Task: estimate the r2SCAN meta-GGA result for CoIrZr6 [I4/mmm].
Answer: magnetic moment 0.17 μB/atom